First-principles data

| compound | symmetry | case | functional | excess volume of the cell with one added H atom over the pristine cell [Å³] | change in total cell magnetisation on addition of one hydrogen atom [Bohr magnetons] |
|---|---|---|---|---|---|
| zinc orthosilicate phase IV | - | H interstitial (Hᵢ) | DFT-r2SCAN | 9.1 | 0.00 |
| MgGa2GeN4 | I-42m | interstitial H | DFT-r2SCAN | 9.8 | 0.00 |
| orthorhombic diruthenium trisilicide | - | H interstitial (Hᵢ) | DFT-r2SCAN | 1.8 | 0.00 |
| V₅Al₂C₃ | R3̄m | H interstitial (Hᵢ) | DFT-r2SCAN | 1.1 | 0.00 |
| antifluorite Mg2Ge | Fm-3m | interstitial H | DFT-r2SCAN | 1.4 | 0.00 |
| InSnTe₂ | R3̄m | H interstitial (Hᵢ) | DFT-r2SCAN | 31.2 | 0.00 |
| Mg₄ZrN₄ | P1̄ | H interstitial (Hᵢ) | DFT-r2SCAN | 2.7 | 0.93 |
| Ba₅Ga₆O₁₄ | Cmc2₁ | H interstitial (Hᵢ) | DFT-r2SCAN | 5.5 | 0.00 |